α-quartz SiO2 (P3221), Li–Ga complex (Li_i–Ga_Si), charge -1, spin 1/2, about C1 symmetry, nucleus: Li with 4 O at 1.80 to 2.05 Å and 1 Si at 2.63 Å, part of the defect, 2.74 Å from the atom with the most spin by PBEsol on HSE06 geometries (remark: this charge is never the stable one) → ⁷Li Fermi contact coupling A_iso 3.06 MHz, axial component b of the ⁷Li hyperfine tensor (A∥ = A_iso + 2b) 0.79 MHz, ⁷Li quadrupole coupling constant (QCC) -0.21 MHz, Voronoi spin population of the atom 0.006 electrons